rev-vdW-DF2 run on Zn in place of one Co atom 0.2 Å below the Al/Co-terminated CoAl(110) surface finished: z(Zn) − z(top atoms of clean surface) = 0.46 Å, off-center displacement of Zn = 0.66 Å, distance between Zn and the closest Al atom = 2.59 Å, distance between Zn and the closest Co atom = 2.82 Å, atoms-in-molecules (AIM) charge of zinc = -0.48 e, maximum host-atom displacement Δr_max = 0.12 Å
rev-vdW-DF2 run on MnP-type RhSi(011) slab in which one Rh atom 0.8 Å below the Si-terminated surface is replaced by Zn, b < a < c setting finished: z(Zn) − z(top atoms of clean surface) = -0.56 Å, off-center displacement of Zn = 0.29 Å, distance between Zn and the closest Si atom = 2.45 Å, distance between Zn and the closest Rh atom = 2.73 Å, atoms-in-molecules (AIM) charge of zinc = 0.27 e, maximum host-atom displacement Δr_max = 0.26 Å